formula  space group  method  shear modulus [GPa]  Young's modulus [GPa]
LuAuAl2  P4/mmm  DFT (PBEsol)  62  155
BaPtTe<sub>2</sub>  Cmcm  r2SCAN+rVV10  15  38
kusachiite (Bi<sub>2</sub>CuO<sub>4</sub>)  -  r2SCAN+U  28  72
NaCuAl<sub>2</sub>Te<sub>4</sub>  I-4  r2SCAN+rVV10  13  34